formula  space group  functional  E_f [eV atom⁻¹]  expt.
magnesium tantalate  P3̄1m  DFT (r2SCAN)  -3.06  -
skutterudite Sn₃Ir₂S₃  R3̄  DFT (r2SCAN)  -0.56  -
Mg₃GeTe  R3̄m  r2SCAN+rVV10  -0.59  -
CuZn₁₄Ga₃Al₆TaV₇N₃₂  P1  DFT (r2SCAN)  -0.79  -
La₄Ni₂ThTe₈  I4̄  r2SCAN+rVV10  -1.47  -
ordered Ba₁.₅Sr₀.₅Ge  Pmc2₁  DFT (r2SCAN)  -0.65  -
Rb₁₃NaMgGe₁₆  P2₁/c  HSEsol  -0.20  -
H2TeO4  P21/c  r2SCAN+D4  -1.02  -
ordered In₀.₇₅Ga₀.₂₅Te  P31m  r2SCAN+rVV10  -0.42  -
tungsten telluride  C2/m  r2SCAN+rVV10  -0.10  WTe2 (Pmn21): formation enthalpy -38 kJ/mol (single crystal, 298.15 K, fluorine combustion calorimetry)
Rb₄SrGd₂ThO₈  C2/m  r2SCAN+rVV10  -2.89  -
HPO3  P21  r2SCAN+U+rVV10  -1.94  HPO3 (phase not stated): formation enthalpy -948.5 kJ/mol (single crystal, 298.15 K, relative to white phosphorus)
TlAg₂Zn₂(AsO₄)₃  C2/c  DFT (r2SCAN)  -1.22  -
ScCo2P2  I4/mmm  DFT (r2SCAN)  -0.98  -
InGeF₇  P2₁  DFT (r2SCAN)  -2.69  -
Pb₂ZnNi₃O₆  P4/nmm  r2SCAN+U  -1.28  -
K₂Li₆CeO₆  R3̄  DFT (r2SCAN)  -2.17  -
CsSc2Zr2N5  P63/mmc  DFT (r2SCAN)  -1.71  -
LiMnPd14S16  P1  DFT (r2SCAN)  -0.52  -
NaGeS₂  P2/m  hybrid DFT (HSE06)  -0.78  -
ordered BiSe₀.₅S₁.₅  Cmc2₁  vdW-DF-cx  -0.32  -
Sc₃O  P6₃22  DFT (r2SCAN)  -1.57  -
Ti₃CrC₄  Cmmm  DFT (r2SCAN)  -0.69  -
AlB2-type NbB2  P6/mmm  DFT (r2SCAN)  -0.75  formation enthalpy -251 kJ/mol, or -0.8671 eV/atom (298 K)